| formula | space group | case | theory | result |
|---|---|---|---|---|
| Hf2PSe2 | R-3m, rhombohedral | substitutional Mo impurity at the Hf site (Mo_Hf), 1 of 14 replaced | optB88-vdW | density of states within about 0.4 eV of the Fermi energy 0.265 states/eV per atom |
| Ta2Fe3Ni | R-3m, rhombohedral | substitutional W impurity at the Ta site (W_Ta), 1 of 8 replaced | HSE06 | density of states within about 0.4 eV of the Fermi energy 0.437 states/eV per atom; spin polarization near the Fermi level 27.41 %; net μ_spin per cell 46.66 Bohr magnetons; maximum site-projected spin moment 3.379 Bohr magnetons |